formula	space group	method	calculated direct band gap [eV]
C12H12BrNO5	P21	r2SCAN+rVV10	2.45